At the r²SCAN level, monoclinic MgCd<sub>3</sub>Zn<sub>2</sub>Te<sub>2</sub>S<sub>4</sub> (Cm) shows a volume of 25.8 Å³ per atom.
According to PET-OMat-S (machine-learned potential), CoNiCu6Al4 (C2/m) has a volume of 12.8 Å³ per atom.
At the r²SCAN level, tetragonal Ti<sub>2</sub>IrSi<sub>2</sub> (P4/mbm) shows a volume of 14.6 Å³ per atom.
According to vdW-DF2, orthorhombic Sc<sub>4</sub>TaN<sub>5</sub> (Immm) has a volume of 11.8 Å³ per atom.